DFT results

r2SCAN molecular dynamics gives the recoil ejection of O from the surface of bare amorphous InGaZnO4 (kick along the outward normal to the O atom, which has 1 O-In and 1 O-Ga bonds to the surface and is outermost, 1.16 nm² cell at 0 K, one trajectory after a recoil of 6.035 eV) (remark: a learned potential made the glass) a rise in potential energy 6.61 fs into the simulation of 1.65 eV, a rise in potential energy 15.31 fs into the simulation of 4.08 eV, a rise in potential energy 27.83 fs into the simulation of 4.75 eV, a rise in potential energy 44.16 fs into the simulation of 5.13 eV and a rise in potential energy 62.16 fs into the simulation of 5.37 eV.